DFT results

the gas-phase dissociative ionization e⁻ + Si(iPr)Cl3 → SiCl3 + iPr⁺ + 2 e⁻ was studied in PBE0-D3(BJ)//ωB97X-D3(BJ) (remark: not checked against measurements), where its thermochemical threshold energy at 0 K equals 10.91 eV. Within ωB97M-V//ωB97X-D3(BJ), the gas-phase dissociative electron attachment e⁻ + SiF2(OiPr) → SiF(OiPr) + F⁻ (remark: not checked against measurements) is found to have a thermochemical threshold energy at 0 K of 0.96 eV. the gas-phase dissociative electron attachment e⁻ + Ta(SiH3)F4 → TaF4 + SiH3⁻ was studied in ωB97M-V//ωB97X-D3(BJ) (remark: not checked against measurements), where its thermochemical threshold energy at 0 K equals 0.87 eV. the gas-phase dissociative electron attachment e⁻ + IrCp(C4H6) → IrCp⁻ + 1,3-C4H6 (ligand: butadiene) was studied in B2GP-PLYP-D3(BJ)//ωB97X-D3(BJ) (remark: not checked against measurements), where its thermochemical threshold energy at 0 K equals 3.88 eV. Within PBE0-D3(BJ)//ωB97X-D3(BJ), dissociative ionization of gaseous WOBr₂ into WBr₂ + O⁺ + 2 e⁻ by electron impact (remark: not checked against measurements; a ground state's spin is unsure) is found to have a thermochemical threshold energy at 0 K of 21.31 eV. Within CCSD(T)//ωB97X-D3(BJ), dissociative ionization of gaseous GeHFCl₂ into GeFCl₂ + H⁺ + 2 e⁻ by electron impact (remark: not checked against measurements) is found to have a thermochemical threshold energy at 0 K of 17.10 eV. Within ωB97M-V//ωB97X-D3(BJ), the gas-phase dissociative ionization e⁻ + LaCl3(OMe2) → LaCl2(OMe2)⁺ + Cl + 2 e⁻ (remark: not checked against measurements) is found to have a thermochemical threshold energy at 0 K of 10.62 eV. Within ωB97M-V//ωB97X-D3(BJ), the gas-phase ion-pair formation e⁻ + Sb(OH)2 → Sb(OH)⁺ + OH⁻ + e⁻ (remark: not checked against measurements) is found to have a thermochemical threshold energy at 0 K of 9.62 eV. Within r²SCAN-D4//ωB97X-D3(BJ), the gas-phase dissociative ionization e⁻ + Si(OH)2(OMe) → Si(OH)(OMe) + OH⁺ + 2 e⁻ (remark: not checked against measurements) is found to have a thermochemical threshold energy at 0 K of 16.57 eV. Within r²SCAN-D4//ωB97X-D3(BJ), electron-impact ion-pair formation from gas-phase SnCl₃(NSi₂H₆) yielding SnCl₃⁻ and rearranged NSi₂H₆⁺ (remark: not checked against measurements) is found to have a thermochemical threshold energy at 0 K of 5.03 eV. the gas-phase dissociative ionization e⁻ + GeF4(py) → GeF4 + pyridine⁺ + 2 e⁻ (py: pyridine) was studied in PBE0-D3(BJ)//ωB97X-D3(BJ) (remark: not checked against measurements), where its thermochemical threshold energy at 0 K equals 9.75 eV. the gas-phase dissociative electron attachment e⁻ + SnMe3(tBu) → SnMe2(tBu)⁻ + CH3 was studied in B2GP-PLYP-D3(BJ)//ωB97X-D3(BJ) (remark: not checked against measurements), where its thermochemical threshold energy at 0 K equals 1.24 eV. dissociative ionization of gaseous SBr₂ into SBr + Br⁺ + 2 e⁻ by electron impact was studied in PBE0-D3(BJ)//ωB97X-D3(BJ) (remark: not checked against measurements), where its thermochemical threshold energy at 0 K equals 13.85 eV. Within B2GP-PLYP-D3(BJ)//ωB97X-D3(BJ), the gas-phase dissociative ionization e⁻ + SbH2Ph → SbH2⁺ + Ph + 2 e⁻ (remark: not checked against measurements) is found to have a thermochemical threshold energy at 0 K of 11.47 eV. Within B2GP-PLYP-D3(BJ)//ωB97X-D3(BJ), the gas-phase electron-impact dissociative ionization e + WH₂Cl → WHCl⁺ + H + 2e (remark: not checked against measurements) is found to have a thermochemical threshold energy at 0 K of 11.04 eV. Within PBE0-D3(BJ)//ωB97X-D3(BJ), the gas-phase dissociative ionization e⁻ + MoHCl3 → MoHCl2⁺ + Cl + 2 e⁻ (remark: not checked against measurements) is found to have a thermochemical threshold energy at 0 K of 12.66 eV. the gas-phase dissociative ionization e⁻ + BMe2(OCH2CF3) → BMe(OCH2CF3)⁺ + CH3 + 2 e⁻ was studied in PBE0-D3(BJ)//ωB97X-D3(BJ) (remark: not checked against measurements), where its thermochemical threshold energy at 0 K equals 10.49 eV. Within B2GP-PLYP-D3(BJ)//ωB97X-D3(BJ), NbO(OH)⁻ formation through loss of neutral OH in DEA to gaseous NbO(OH)₂ (remark: not checked against measurements; a ground state's spin is unsure) is found to have a thermochemical threshold energy at 0 K of 4.39 eV. the gas-phase dissociative ionization e⁻ + HNsBu2 → NsBu2 + H⁺ + 2 e⁻ (parent molecule: di-sec-butylamine) was studied in ωB97M-V//ωB97X-D3(BJ), where its thermochemical threshold energy at 0 K equals 17.36 eV. the gas-phase dissociative electron attachment e⁻ + SiCl3(StBu) → SiCl2(StBu)⁻ + Cl was studied in B2GP-PLYP-D3(BJ)//ωB97X-D3(BJ) (remark: not checked against measurements), where its thermochemical threshold energy at 0 K equals 2.04 eV. Within PBE0-D3(BJ)//ωB97X-D3(BJ), the gas-phase dissociative ionization e⁻ + Ni(CO)(PMe3) → Ni(CO)⁺ + PMe3 + 2 e⁻ (remark: not checked against measurements; the double hybrid and the other functionals disagree) is found to have a thermochemical threshold energy at 0 K of 9.29 eV. Within r²SCAN-D4//ωB97X-D3(BJ), the gas-phase dissociative electron attachment e⁻ + Ru(MeCp) → Ru⁻ + MeCp (remark: not checked against measurements; an atom's spin-orbit lowering may be too small) is found to have a thermochemical threshold energy at 0 K of 2.23 eV. Within PBE0-D3(BJ)//ωB97X-D3(BJ), the gas-phase dissociative electron attachment e⁻ + C6F14 → n-C4F9⁻ + C2F5 (parent molecule: perfluorohexane) (remark: not checked against measurements) is found to have a thermochemical threshold energy at 0 K of 1.52 eV. Within r²SCAN-D4//ωB97X-D3(BJ), the gas-phase DEA reaction BCl₂I + e⁻ → BClI + Cl⁻ (remark: not checked against measurements) is found to have a thermochemical threshold energy at 0 K of 1.29 eV.